Calculations on a sheet of CoSb2Te4 (-1.5% biaxial strain in its plane) with DFT-PBE yield an avg. NN distance r_NN of 2.832 Å, a z_max − z_min of the atomic positions of 10.62 Å, a distance from antimony to the closest atom in its first coordination shell of 2.955 Å and a d_max from Sb to its first coordination shell of 3.231 Å.
Calculations on monoclinic In4N3Cl3 in Cm, No. 8 (biaxially strained by +1% in the (001) plane, cell otherwise fixed) with DFT-PBEsol yield an avg. NN distance r_NN of 2.224 Å, a distance from chlorine to the closest atom in its first coordination shell of 2.432 Å and a d_max from Cl to its first coordination shell of 2.820 Å.
With DFT-PBE, we obtain for Cu2NF in P-4m2 (+3.6% uniaxial strain along [110], other dimensions held) an avg. NN distance r_NN of 1.978 Å, a distance from nitrogen to the closest atom in its first coordination shell of 1.898 Å and a d_max from N to its first coordination shell of 1.898 Å.
Calculations on CrTiNbN3 in P3m1 (+2% biaxial strain in the (11-20) plane, other dimensions held) with DFT-PBEsol yield an avg. NN distance r_NN of 2.105 Å, a distance from nitrogen to the closest atom in its first coordination shell of 2.069 Å and a d_max from N to its first coordination shell of 2.223 Å.
With DFT-PBEsol, we obtain for orthorhombic FeB (iron monoboride) in Pnma, No. 62 (biaxially strained by -1.5% in the (001) plane, cell otherwise fixed) an avg. NN distance r_NN of 1.933 Å, a distance from boron to the closest atom in its first coordination shell of 1.777 Å and a d_max from B to its first coordination shell of 1.777 Å.
Calculations on VPbS2 in P63/mmc (on the lattice of TaPbS2) with DFT-r2SCAN yield an avg. NN distance r_NN of 2.565 Å and a ⟨d_NN⟩ (V site, 6-fold coordination) of 2.403 Å.
Calculations on orthorhombic W3PtSi5 in Imm2, No. 44 (fixed W3GeSi5 cell) with DFT-PBE yield an avg. NN distance r_NN of 2.587 Å and a ⟨d_NN⟩ (Pt site, 10-fold coordination) of 2.673 Å.
With DFT-PBE, we obtain for ZrSi2O6 in C2 (on the lattice of GeSi2O6) an avg. NN distance r_NN of 1.662 Å and a ⟨d_NN⟩ (Zr site, 4-fold coordination) of 1.956 Å.
With DFT-PBEsol, we obtain for monoclinic Y2ZrO5 in C2/c, No. 15 (biaxially strained by +2.25% in the (001) plane, cell otherwise fixed) an avg. NN distance r_NN of 2.144 Å, a distance from zirconium to the closest atom in its first coordination shell of 2.112 Å and a d_max from Zr to its first coordination shell of 2.173 Å.
Calculations on orthorhombic Cs2Nb2I3Br3 in Amm2, No. 38 (biaxially strained by +1% in the (001) plane, cell otherwise fixed) with DFT (LDA) yield an avg. NN distance r_NN of 2.876 Å, a distance from bromine to the closest atom in its first coordination shell of 2.671 Å and a d_max from Br to its first coordination shell of 2.748 Å.
With DFT-PBE, we obtain for trigonal C2Si in P3m1, No. 156 (biaxially strained by -3.6% in the (0001) plane, cell otherwise fixed) an avg. NN distance r_NN of 1.690 Å, a distance from silicon to the closest atom in its first coordination shell of 1.783 Å and a d_max from Si to its first coordination shell of 1.882 Å.
Calculations on orthorhombic La2TiO5 (+2.4% strain along [100], no Poisson relaxation) with DFT-r2SCAN yield an avg. NN distance r_NN of 2.083 Å, a distance from titanium to the closest atom in its first coordination shell of 1.794 Å and a d_max from Ti to its first coordination shell of 2.032 Å.